Computed values

PET-OMat-S (machine-learned potential) run on tetragonal AuRhSr₂N (space group P4/mmm, no. 123) finished: formation energy = -0.70 eV/atom
HSE06 hybrid DFT run on cubic LuNaCs₂I₆ (space group Fm3̄m, no. 225) finished: formation energy = -1.67 eV/atom
r2SCAN meta-GGA run on NaCuAl2Se4 (space group I-4) finished: formation energy = -0.94 eV/atom
HSE06 hybrid DFT run on tetragonal NbTaHf (space group I4mm, no. 107) finished: formation energy = 0.08 eV/atom
r2SCAN+D4 run on Rb4CsH5 (space group R-3m) finished: formation energy = -0.30 eV/atom
DFT (PBEsol) run on V3PtN (space group Pm-3m) finished: formation energy = -0.90 eV/atom
PET-OMat-S (machine-learned potential) run on tetragonal PbNaSb (space group P4/nmm, no. 129) finished: formation energy = -0.17 eV/atom
SevenNet-l3i5 (machine-learned potential) run on rhombohedral Sn₃Bi₂Sb₆ (space group R3m, no. 160) finished: formation energy = 0.00 eV/atom
HSE06 hybrid DFT run on rhombohedral MoWTaN₃ (space group R3, no. 146) (remark: doubtful: it includes the strain energy of another functional's geometry) finished: formation energy = -0.53 eV/atom
RPA@r2SCAN run on trigonal Mg₂HgSSe₂ (space group P3m1, no. 156) finished: formation energy = -1.14 eV/atom
TM run on tetragonal AlInSrTe₄ (space group P4/nbm, no. 125) (remark: doubtful: it includes the strain energy of another functional's geometry) finished: formation energy = -0.81 eV/atom
DFT (PBEsol) run on Cu3NCl2I (space group Pm) finished: formation energy = -0.06 eV/atom